Within MS1, LaYGeSe (R3m, #160) is found to have a near-Fermi-level density of states (DOS, window half-width ≈ 0.2 eV) of 0.212 states/eV per atom and a mean carrier speed at the Fermi energy of 3.860 10⁵ m/s. the LaNiCuSi₂(100) surface (P4/nmm, #129) (film 6.1 angstroms in thickness) was studied in r2SCAN+rVV10, where its near-Fermi-level density of states (DOS, window half-width ≈ 0.2 eV) equals 0.630 states/eV per atom. the Mg₄Pt₂PdAg(112̄0) surface (R3̄m, #166) (film 6.7 angstroms in thickness) was studied in HSE06 (remark: doubtful), where its near-Fermi-level density of states (DOS, window half-width ≈ 0.2 eV) equals 0.323 states/eV per atom. The (110) surface of Ca3LaGe2 (Pmc21) (4.2 Å film) was studied in r2SCAN, where its near-Fermi-level density of states (DOS, window half-width ≈ 0.2 eV) equals 0.603 states/eV per atom. Within PBEsol, AuCrTe₂ (R3̄m, #166) is found to have a near-Fermi-level density of states (DOS, window half-width ≈ 0.2 eV) of 0.218 states/eV per atom, a mean carrier speed at the Fermi energy of 3.241 10⁵ m/s, a spin polarisation in the vicinity of the Fermi level of 26.49 % and a largest local spin magnetic moment μ_spin of 2.988 μB. the LaPdCuGa(112̄0) surface (R3m, #160) (film 8.7 angstroms in thickness) was studied in WC, where its near-Fermi-level density of states (DOS, window half-width ≈ 0.2 eV) equals 0.767 states/eV per atom. the Pt₈PdAl₂(001) surface (C2/m, #12) (film 11.9 angstroms in thickness) was studied in WC, where its near-Fermi-level density of states (DOS, window half-width ≈ 0.2 eV) equals 0.856 states/eV per atom. Within HSE06, the (110) surface of Ti4PtZn (P4/mmm) (8.8 Å film) is found to have a near-Fermi-level density of states (DOS, window half-width ≈ 0.2 eV) of 0.562 states/eV per atom. Within HISS, the Ag₇Cu₂(100) surface (P1̄, #2) (film 19.2 angstroms in thickness) (remark: doubtful: a label or description may not fit the structure that was computed) is found to have a near-Fermi-level density of states (DOS, window half-width ≈ 0.2 eV) of 0.211 states/eV per atom. The (101) surface of TaNb4Mn5 (P4/mmm) (5.9 Å film) was studied in r2SCAN+SOC, where its near-Fermi-level density of states (DOS, window half-width ≈ 0.2 eV) equals 0.807 states/eV per atom. Within r2SCAN, the Ba₂TaAs₃(100) surface (Cmcm, #63) (film 19.2 angstroms in thickness) (remark: doubtful) is found to have a near-Fermi-level density of states (DOS, window half-width ≈ 0.2 eV) of 0.293 states/eV per atom. The (100) surface of LaAgSb2 (P4/nmm) (8.8 Å film) was studied in PBEsol (remark: doubtful), where its near-Fermi-level density of states (DOS, window half-width ≈ 0.2 eV) equals 0.366 states/eV per atom. Within LDA, the U₂Fe₂Sn(100) surface (P4/mbm, #127) (film 10.8 angstroms in thickness) is found to have a near-Fermi-level density of states (DOS, window half-width ≈ 0.2 eV) of 1.587 states/eV per atom. Within v2-sregTM, the Ru₂Pt₃(101̄1) surface (R3̄m, #166) (film 7.0 angstroms in thickness) is found to have a near-Fermi-level density of states (DOS, window half-width ≈ 0.2 eV) of 1.262 states/eV per atom. Ru₄RhAl₅ (P4/m, #83) was studied in PBEsol, where its near-Fermi-level density of states (DOS, window half-width ≈ 0.2 eV) equals 0.686 states/eV per atom, its Hill-averaged shear modulus G_H equals 114.7 GPa, its VRH-averaged elastic modulus E equals 292.9 GPa, its elastic tensor component C11 equals 366.5 GPa, its elastic tensor component C12 equals 133.5 GPa and its elastic tensor component C13 equals 155.7 GPa. The (100) surface of RhPdAs (P4/nmm) (5.8 Å film) was studied in r2SCAN+D3(BJ)-ATM, where its near-Fermi-level density of states (DOS, window half-width ≈ 0.2 eV) equals 0.548 states/eV per atom. RuH (Fm-3m) was studied in LDA, where its near-Fermi-level density of states (DOS, window half-width ≈ 0.2 eV) equals 0.570 states/eV per atom and its mean carrier speed at the Fermi energy equals 6.047 10⁵ m/s. Within HSE06, the (110) surface of Zr4MnRh3 (P4/mmm) (11.4 Å film) is found to have a near-Fermi-level density of states (DOS, window half-width ≈ 0.2 eV) of 0.503 states/eV per atom, a spin polarisation in the vicinity of the Fermi level of -0.19 % and a largest local spin magnetic moment μ_spin of 3.981 μB. the CaAuAl(100) surface (P4/nmm, #129) (film 10.7 angstroms in thickness) was studied in r2SCAN+SOC, where its near-Fermi-level density of states (DOS, window half-width ≈ 0.2 eV) equals 0.597 states/eV per atom. Within PBEsol, the RuWO₅(100) surface (Pmma, #51) (film 9.6 angstroms in thickness) is found to have a near-Fermi-level density of states (DOS, window half-width ≈ 0.2 eV) of 0.405 states/eV per atom. the FePt₃Ga(010) surface (C2/c, #15) (film 21.7 angstroms in thickness) was studied in HSE06, where its near-Fermi-level density of states (DOS, window half-width ≈ 0.2 eV) equals 0.337 states/eV per atom, its spin polarisation in the vicinity of the Fermi level equals -18.95 % and its largest local spin magnetic moment μ_spin equals 3.680 μB. The (10-11) surface of MoNi2 (P6/mmm) (10.2 Å film) was studied in BLYP, where its near-Fermi-level density of states (DOS, window half-width ≈ 0.2 eV) equals 1.017 states/eV per atom. Within r2SCAN, a (101) film of Ca3La4 (about 11 Å thick ({771} on the underlying cubic axes)) is found to have a near-Fermi-level density of states (DOS, window half-width ≈ 0.2 eV) of 1.304 states/eV per atom. Within HISS, the (001) surface of Nb6Mn5Ru (Immm) (6.5 Å film) is found to have a near-Fermi-level density of states (DOS, window half-width ≈ 0.2 eV) of 0.462 states/eV per atom, a spin polarisation in the vicinity of the Fermi level of -11.44 % and a largest local spin magnetic moment μ_spin of 3.820 μB. Within r2SCAN, the (0001) surface of Mg4In3 (P63/m) (5.3 Å film) is found to have a near-Fermi-level density of states (DOS, window half-width ≈ 0.2 eV) of 0.524 states/eV per atom. Within HSE06, the PtNi₃(010) surface (C2/m, #12) (film 6.5 angstroms in thickness) (remark: doubtful: the cells may be in different spin or electronic states, so their differences needn't come from the stated change) is found to have a near-Fermi-level density of states (DOS, window half-width ≈ 0.2 eV) of 0.241 states/eV per atom, a spin polarisation in the vicinity of the Fermi level of -6.35 % and a largest local spin magnetic moment μ_spin of 1.224 μB. Within HSE06, the CoCuSn₄(112̄0) surface (R3̄m, #166) (film 6.6 angstroms in thickness) is found to have a near-Fermi-level density of states (DOS, window half-width ≈ 0.2 eV) of 0.509 states/eV per atom. HfGe (Cmcm) was studied in LDA, where its near-Fermi-level density of states (DOS, window half-width ≈ 0.2 eV) equals 0.343 states/eV per atom and its mean carrier speed at the Fermi energy equals 4.496 10⁵ m/s. Within r2SCAN, AgCu₂Al (P4mm, #99) is found to have a near-Fermi-level density of states (DOS, window half-width ≈ 0.2 eV) of 0.264 states/eV per atom and a mean carrier speed at the Fermi energy of 10.78 10⁵ m/s. the BaCoSi(100) surface (P4/nmm, #129) (film 3.9 angstroms in thickness) was studied in GAM, where its near-Fermi-level density of states (DOS, window half-width ≈ 0.2 eV) equals 0.546 states/eV per atom, its spin polarisation in the vicinity of the Fermi level equals 43.02 % and its largest local spin magnetic moment μ_spin equals 0.070 μB. Within PBEsol, the vanadium trioxide(112̄0) surface (R3̄, #148) (film 4.8 angstroms in thickness) is found to have a near-Fermi-level density of states (DOS, window half-width ≈ 0.2 eV) of 0.472 states/eV per atom and a largest local spin magnetic moment μ_spin of 1.325 μB. Within r2SCAN, Hf₃Zr₃AuSb₂ (P6̄2m, #189) is found to have a near-Fermi-level density of states (DOS, window half-width ≈ 0.2 eV) of 0.544 states/eV per atom.